Simulation summary

L12 TaIr3 (space group Pm-3m), at 4 GPa
functional: HSE06
min. optical phonon freq. at Γ (imag. as negative): 132.7 cm-1

Ca2BiIO6 (space group R3)
functional: r²SCAN
min. optical phonon freq. at Γ (imag. as negative): 104.2 cm-1

CaMgPt2Al (space group I-4m2, tetragonal)
functional: PBEsol
min. optical phonon freq. at Γ (imag. as negative): 95.08 cm-1
phonon-limited basal-plane resistivity at 300 K: 10.72 micro-ohm cm
phonon-limited resistivity along the c axis at 300 K: 7.548 micro-ohm cm
λep: 0.271
electronic mean free path ℓ at 300 K: 14.43 nm

In3Al3Sb2As4 (space group P3m1, trigonal), at 2 GPa
functional: PBEsol
min. optical phonon freq. at Γ (imag. as negative): 27.78 cm-1

CsAgF5 (space group C2/m, monoclinic)
functional: PBEsol
min. optical phonon freq. at Γ (imag. as negative): 38.79 cm-1

GaHI (space group Immm, orthorhombic)
functional: r²SCAN
min. optical phonon freq. at Γ (imag. as negative): 33.71 cm-1
average high-frequency dielectric constant: 4.930
static refractive index n(0) averaged over directions: 2.220

Ti3TaC2 (space group R-3m, rhombohedral)
functional: PBEsol
min. optical phonon freq. at Γ (imag. as negative): 146.4 cm-1
phonon-limited basal-plane resistivity at 300 K: 32.06 micro-ohm cm
phonon-limited resistivity along the c axis at 300 K: 36.25 micro-ohm cm
λep: 0.478
electronic mean free path ℓ at 300 K: 3.913 nm

Mg2Au3Zn3 (space group Amm2, orthorhombic)
functional: PBEsol
min. optical phonon freq. at Γ (imag. as negative): 53.27 cm-1

RuNO2F6 (space group Cmmm, orthorhombic), at 6 GPa
functional: HSE06+D3(BJ)
min. optical phonon freq. at Γ (imag. as negative): -38.81 cm-1

BeZn3Te4 (space group P-4m2, tetragonal), -2.4% biaxial strain in the (100) plane
functional: r²SCAN
min. optical phonon freq. at Γ (imag. as negative): 49.91 cm-1
average high-frequency dielectric constant: 7.612
static refractive index n(0) averaged over directions: 2.759

Mo2Si (space group I4/mcm, tetragonal), +1.8% shear strain between [100] and [001]
functional: r²SCAN
min. optical phonon freq. at Γ (imag. as negative): 141.7 cm-1

ScMo5 (space group Cmmm, orthorhombic)
functional: PBEsol
min. optical phonon freq. at Γ (imag. as negative): 180.0 cm-1

MoRuHg (space group I4mm), on the lattice of MoRuAu
functional: PBEsol
min. optical phonon freq. at Γ (imag. as negative): 158.8 cm-1

CsNaTeBr4Cl2 (space group C2, monoclinic)
functional: HSE12
min. optical phonon freq. at Γ (imag. as negative): 17.48 cm-1

CaPdCu4 (space group F-43m, cubic)
functional: r²SCAN
min. optical phonon freq. at Γ (imag. as negative): 89.58 cm-1

Mg2HgZnS4 (space group P3m1, trigonal), at 2 GPa
functional: PBEsol
min. optical phonon freq. at Γ (imag. as negative): 25.82 cm-1

TiRuCoGa (space group F-43m)
functional: LDA
min. optical phonon freq. at Γ (imag. as negative): 236.0 cm-1

MgZn3Zr4Rh4 (space group I4mm, tetragonal), -1.6% uniaxial strain along [001]
functional: PBEsol
min. optical phonon freq. at Γ (imag. as negative): 53.53 cm-1

In4HgSeTe2 (space group P2/m), at 4 GPa
functional: PBEsol
min. optical phonon freq. at Γ (imag. as negative): 25.60 cm-1

Ga5PAs3Sb (space group R3m, rhombohedral)
functional: PET-OMat-S (machine-learned potential)
min. optical phonon freq. at Γ (imag. as negative): 38.95 cm-1

In2Al3P4As (space group R3m), on the lattice of In2Ga3P4As
functional: PET-OMat-S (machine-learned potential)
min. optical phonon freq. at Γ (imag. as negative): 41.52 cm-1

CoTeI (space group Pmmn, orthorhombic), at 2 GPa
functional: rVV10
min. optical phonon freq. at Γ (imag. as negative): 52.43 cm-1

Li2MgZnBi2 (space group P-4m2, tetragonal)
functional: PBEsol
min. optical phonon freq. at Γ (imag. as negative): 37.64 cm-1

Ra2YMoO6 (space group Fm-3m), +1.5% biaxial strain in the (001) plane, other dimensions held
functional: r²SCAN
min. optical phonon freq. at Γ (imag. as negative): 82.20 cm-1